formula & symmetry & functional & remark & softest optical mode frequency at q = 0 (negative if unstable) [cm⁻¹] \\
\hline
hafnium cobalt copper germanide (Hf$_2$CoCuGe$_2$) & R3m, no. 160 & PET-OMat-S (machine-learned potential) & - & 94.82 \\
cobalt nickel boride (CoNiB$_2$) & Pmc2$_1$, no. 26 & GGA-PBE & - & 183.4 \\
Ge$_2$SbAuTe$_5$ & P3m1, no. 156 & SevenNet-0 (machine-learned potential) & - & -38.83 \\
FeCoPt2 & Pmmm & EAM (force field) & - & 70.43 \\
vanadium tungsten carbide (VWC) & Pmn2$_1$, no. 31 & PET-OMAD-S (machine-learned potential) & - & 122.6 \\
ordered BiSbS$_{1.5}$Te$_{1.5}$ & Cm, no. 8 & PET-OMAD-S (machine-learned potential) & - & -34.21 \\
Ga$_2$AlAsSb$_2$ & P3m1, no. 156 & PET-OMAD-S (machine-learned potential) & - & 40.37 \\
lanthanum nickel zinc silicide (LaNiZnSi) & Cmmm, no. 65 & MACE-MPA-0 (machine-learned potential) & - & 61.86 \\
InGaS3 & R3c & GGA-PBEsol & - & 67.55 \\
AuCuSn8 & C222 & PET-MAD-S 1.6 (machine-learned potential) & - & 33.04 \\
Zr$_4$AlPb intermetallic & P$\bar{6}$m2, no. 187 & SevenNet-0 (machine-learned potential) & - & 34.45 \\
copper zinc selenide (CuZnSe$_2$) & R3m, no. 160 & PET-OMAD-S (machine-learned potential) & - & 51.87 \\
Ti$_2$AgCu intermetallic & P4mm, no. 99 & EAM (force field) & doubtful: it relaxed to a cell whose proportions differ from the given one's by over 8% & 128.7 \\
indium aluminum oxide (InAlO$_3$) & C2/m, no. 12 & SevenNet-l3i5 (machine-learned potential) & - & 76.71 \\
W$_3$Ge$_2$Si$_4$ & Fmm2, no. 42 & SevenNet-0 (machine-learned potential) & - & 67.63 \\
Nb5CN4 & I4/m & PET-OMat-S (machine-learned potential) & - & 107.6 \\
sodium cadmium tin telluride (Na$_2$CdSnTe$_4$) & I$\bar{4}$2m, no. 121 & GGA-PBEsol & - & 37.21 \\
tantalum niobium carbide (Ta$_2$NbC$_3$) & P$\bar{3}$m1, no. 164 & GGA-PBE & - & 103.1 \\
ordered In$_{0.8}$Ga$_{0.2}$Sb & Imm2, no. 44 & PET-MAD-S 1.6 (machine-learned potential) & - & 38.72 \\
lithium strontium nitride (Li$_4$SrN$_2$) & I4$_1$/amd, no. 141 & MACE-MPA-0 (machine-learned potential) & - & 61.27 \\
titanium platinum aluminum arsenide (Ti$_2$Pt$_2$AlAs) & Pmn2$_1$, no. 31 & PET-OMAD-S (machine-learned potential) & - & 63.29 \\
tantalum molybdenum carbide (TaMoC$_2$) & P$\bar{6}$m2, no. 187 & SevenNet-l3i5 (machine-learned potential) & - & 145.6 \\
In4AlP2As3 & R3m & GGA-PBE & - & 33.56 \\
Fe$_2$CoNi intermetallic & Pmmm, no. 47 & SevenNet-l3i5 (machine-learned potential) & - & 90.04 \\
Cd3HgZnTe5 & Cm & PET-OMAD-S+D3(BJ) (machine-learned potential) & - & 20.31 \\
ordered Sn$_{0.5}$Ge$_{0.5}$SSe & Pm, no. 6 & PBE+D3(BJ) & - & 73.40 \\
ordered CdS$_{0.2}$Se$_{0.8}$ & R3m, no. 160 & Stillinger-Weber (force field) & - & 42.43 \\
FeTi2P2Cl2 & Cm & PET-OMat-S (machine-learned potential) & - & 119.0 \\
ordered In$_{0.6}$Ga$_{0.4}$P$_{0.8}$As$_{0.2}$ & R3m, no. 160 & GGA-PBE & - & 39.54 \\
YSc3InN5 & I4mm & PET-OMat-S+D3(BJ) (machine-learned potential) & - & 100.7 \\
Bi$_3$Sb$_3$Se$_4$Te$_5$ & Cm, no. 8 & MACE-MPA-0+D3(BJ) (machine-learned potential) & - & 38.25 \\
titanium tungsten nitride (TiWN) & P3m1, no. 156 & SevenNet-0 (machine-learned potential) & - & 167.1 \\